Simulation summary

[vdW-DF2] Hf₅TiCr₂N₈ in I4/mmm, #139 (remark: doubtful: it includes the strain energy of another functional's geometry): energy of mixing from Ti3CrN4 and Hf3CrN4 in the P4/mmm structure = -0.589 meV/atom